First-principles data

polar Pca2₁ Hf0.5Zr0.5O2 containing Y on 6.25% of cation sites together with compensating O-site vacancies on 1.56% of O sites, (111) film, +3% biaxial strain, one Hf15Zr15Y2O63 SQS; r2SCAN+rVV10; average AIM (Bader) charge of Y 2.25 e; average AIM (Bader) charge of Hf 2.73 e; average AIM (Bader) charge of Zr 2.69 e; average AIM (Bader) charge of O -1.36 e
diamond cubic Si, S_Si, N↑ − N↓ equivalent to 0 μB at q = +2 and 1 μB at q = +1; r²SCAN (remark: such values missed their lab check); free-to-bound emission linewidth at 0 K (electron capture in charge state +2) 0.07 eV; free-to-bound emission linewidth at 0 K (hole capture in charge state +1) 0.07 eV
cubic NiSi2 [No. 225], V_Ni; r²SCAN (remark: this method missed its lab check on diffusion in compounds); barrier height for migration 2.25 eV
amorphous mixed oxide of indium, gallium and zinc in the atomic proportions 1:3:2, O atom (bonded to 2 Ga and 1 Zn at 1.82 to 1.92 Å), non-defective cell, melt-quench realization 5; LAK on r2SCAN geometries (remark: such values missed their lab check; a learned potential made the glass); ¹⁷O quadrupolar coupling constant C_Q 4.37 MHz
gas-phase ion-pair formation e⁻ + AlH(OSiMe3) → Al(OSiMe3)⁺ + H⁻ + e⁻; ωB97M-V//ωB97X-D3(BJ) (remark: not checked against measurements); 0 K thermochemical limit for the reaction 9.16 eV
clean NiAl(110) surface, surface Al atom (bonded to 6 Ni and 3 Al, and to O of the adsorbate; 0.2 Å above the adsorbate-free surface's top heavy atom; one of 2 alike) beside intact adsorbed CO2, surface coverage 1.08 nm⁻²; r2SCAN ΔSCF on r2SCAN+rVV10 geometries (remark: its lab check passed, but had no case like this; its calibration, in a metal, may not carry over; at best metastable, as a reacted form is lower); Al 2p3/2 core-level binding energy relative to EF (calibrated against one experimental peak) 73.01 eV
Al-doped tetragonal (P42/nmc) HfO2 with Al on 6.25% of cation sites and compensating vacancies on 1.56% of O sites, stress-free, Hf30Al2O63 SQS supercell, one configuration; r2SCAN+rVV10 (remark: the tetragonal cell is distorted, and is tetragonal only on average); V per cation 32.91 Å³
Si4O5N2-on-silicon system with (001) substrate orientation, interstitial H (charge -1; 1.4 Å into the Si from the interface; nearest its centre are H at 0.0 Å, Si at 1.6 Å and O at 2.3 Å) in a stack; PBEsol on HSE06 geometries (remark: atoms' shifts narrowly missed their lab check; one small model of the interface); defect-induced Si 2p core-level binding-energy shift without final-state effects, for an individual atom 1.6 Å from the defect centre -0.86 eV; defect-induced O 1s core-level binding-energy shift without final-state effects, for an individual atom 2.3 Å from the defect centre -0.97 eV; defect-induced Si 2p core-level binding-energy shift without final-state effects, for an individual atom 2.5 Å from the defect centre -0.32 eV; initial-state Si 2p BE shift due to the defect for the atom with the lower of 2 distinct values 2.6 Å from its center -0.60 eV; initial-state contribution to the defect-induced Si 2p binding-energy shift ΔEB of an individual atom 2.6 Å from the defect center (algebraically higher of 2 distinct shifts at that distance) -0.42 eV; initial-state Si 2p BE shift due to the defect for the atom with the lower of 2 distinct values 2.7 Å from its center -0.67 eV
alpha-quartz SiO2, N_O-P_Si associate, charge -1, spin 1/2, about C1 symmetry, nucleus: O with 1 Si at 1.60 Å and 1 P at 1.71 Å, 1.71 Å from the atom with the most spin; HSE (remark: this charge is never the stable one); ¹⁷O A-tensor eigenvalue of smallest magnitude -84.0 MHz; oxygen-17 hyperfine interaction tensor eigenvalue with the middle absolute value -85.7 MHz; largest-magnitude principal value of the ¹⁷O hyperfine tensor -172 MHz; A_iso^core(¹⁷O) 22.4 MHz
AlN(0001), with NH2 on three in four of the top Al atoms and NH3 on the rest, (1-ethyl-1,4-cyclohexadiene)(ethylbenzene)ruthenium adsorbed, 1.00 nm² cell, gas at 10 Pa; transition-state theory on ωB97M-V//r2SCAN+rVV10 (remark: not checked against measurements; crowded by its periodic images; the polar slab has an unscreened field); log10 of the equilibrium fractional coverage of the molecular (non-dissociated) precursor state at 250 °C, ignoring its reactions -5.0
monoclinic HfO2(-111) hydroxylated to 2.3 bridged and 2.3 terminal OH groups/nm², C atom (bonded to 3 H and C) of intact adsorbed BuOH, surface coverage 0.76 nm⁻²; HSE06 ΔSCF on r2SCAN+rVV10 geometries (remark: its lab check passed, but had no case like this); binding energy Eb of the carbon 1s level with respect to the vacuum level of the surface without adsorbates (calibrated to one measured line) 290.29 eV
pristine β-Ga2O3(010), reaction Ga* + HCOOH(g) → Ga(HCOO)* + H* (on O) at a top Ga atom (originally bonded to 3 O), 1.37 nm² supercell; HSE06-D3(BJ)//r2SCAN+rVV10 (remark: not checked against measurements; the surface is metastable, as it has a lower form); reaction energy for uptake of the ligand -3.45 eV
bare CoSi2(111), ending in a Si-Co-Si trilayer, reacted TiCl4 (split into Cl3Ti (on Co and Si) and Cl (on Co and Si)), coverage 0.91 per nm²; r2SCAN on r2SCAN+rVV10 geometries (remark: other products may be lower); work function of the adsorbate-covered surface 5.34 eV
single Na atom on freestanding monolayer 1H-MoS2 with one Mo and three adjacent S atoms removed from the upper face, at the top of the penetration barrier; r2SCAN+rVV10; z − z_mid, with z_mid the mid-plane of the sheet -0.46 Å; net Bader charge of Na 0.81 e; Hirshfeld magnetic moment of Na 0.02 μB; total spin moment of the cell 1 μB; closest Na–S distance 2.45 Å; closest Na–Mo distance 3.05 Å
bare Rh(111), surface Rh atom (bonded to H and 9 Rh; level with the adsorbate-free surface's top heavy atom; one of 2 alike) beside reacted AlHMe2 (split into C2H6Al (on Rh) and H (on Rh)), coverage 1.01 per nm²; r2SCAN ΔSCF on r2SCAN+rVV10 geometries (remark: its lab check passed, but had no case like this; other products may be lower); Rh 3d5/2 core-level binding energy relative to EF (calibrated against one experimental peak) 306.81 eV; Rh 3d5/2 chemical shift referenced to the substrate's own Rh 3d5/2 line -0.41 eV; initial-state contribution to the Rh 3d5/2 core-level shift relative to the substrate peak -0.46 eV; final-state relaxation term in BE(Rh 3d5/2) − BE(substrate Rh 3d5/2) 0.05 eV
the gas-phase dissociative electron attachment e⁻ + AsHCl2 → AsCl2 + H⁻; PBE0-D3(BJ)//ωB97X-D3(BJ) (remark: not checked against measurements); 0 K thermochemical limit for the reaction 2.07 eV
4H-SiC, Be_C, quasi-cubic (k) C site, total magnetic moment 2 μB for q = +2 and 3 μB for q = +1, metastable configuration for q = +2; HSE (remark: it has rearranged away from the named sites; one charge is never the lowest (negative U); such values missed their lab check); structural relaxation energy of the q = +2 state from the atomic positions of the q = +1 state 1.09 eV; structural relaxation energy of the q = +1 state from the atomic positions of the q = +2 state 1.15 eV
Ga-substituted SrHfO3 perovskite (2 Ga replacing Hf, 1 O vacancy, 8-f.u. cell), lowest arrangement found, stress-free, space group Amm2; r2SCAN+rVV10 (remark: not checked against measurements); effective coordination number (ECN) of hafnium 6; maximum atomic displacement of Hf relative to its ideal position 0.03 Å; mean Ga–X distance (X = bonded atom) 1.934 Å; minimum Ga bond distance d_min 1.858 Å; effective coordination number (ECN) of gallium 4.9; maximum atomic displacement of Ga relative to its ideal position 0.17 Å
gaseous Co(CO)2(NO)(OH2), name: aquadicarbonyl(nitrosyl)cobalt; binary-encounter-Bethe (BEB) theory on Hartree-Fock orbitals with an ωB97M-V threshold (remark: not checked against measurements; its ionization threshold is unsure; Hartree-Fock's electronic state may differ from DFT's; spin-contaminated); total ionization cross section at an incident electron energy of 50 eV 10.3 Å²; total ionization cross section at an incident electron energy of 70 eV 11.8 Å²; total ionization cross section at an incident electron energy of 100 eV 12.5 Å²; total ionization cross section at an incident electron energy of 200 eV 11.3 Å²; total ionization cross section at an incident electron energy of 500 eV 7.41 Å²; total ionization cross section at an incident electron energy of 1000 eV 4.72 Å²
isolated system of one neutral lanthanum atom and one neutral gold atom, lowest-energy electronic solution found, head-on encounter, energy as ECM; scalar-relativistic MP2 (remark: not checked against measurements); closest-approach distance at 1000 eV 0.780 Å; closest-approach distance at 3000 eV 0.575 Å
amorphous MoO3 surface bearing 4.1 OH groups per square nanometer, a model of the native oxide on Mo metal, reaction O-H* + hexyne → O-(hexyne·H)* (hexyne = 3-hexyne), surface cell area 1.46 nm²; r2SCAN+rVV10 (remark: not checked against measurements; a structure isn't fully relaxed; one patch of a glass that a learned potential made); reaction energy with the products still adsorbed and the surface annealed, referenced to the separated reactants -1.80 eV
the gas-phase dissociative ionization e⁻ + TeOBr → TeBr + O⁺ + 2 e⁻; CCSD(T)//ωB97X-D3(BJ) (remark: not checked against measurements); 0 K thermochemical limit for the reaction 17.05 eV
RhCl3 + HCl → RhHCl4 (gas phase, oxidative addition); ωB97X-D3(BJ) (remark: a species has a lower, rearranged form); Rh Hirshfeld charge (product) 0.41 e
clean Mo(110) surface, C atom (in CH3Al; bonded to 3 H and Al) of reacted AlHMe2 (split into CH3Al (on Mo), H (on Mo) and CH3 (on Mo)), surface coverage 0.89 nm⁻²; r2SCAN ΔSCF on r2SCAN+rVV10 geometries (remark: its lab check passed, but had no case like this; other products may be lower; a charge-transfer final state, so the main line may lie higher); C 1s core-level binding energy relative to EF (calibrated against one experimental peak) 283.29 eV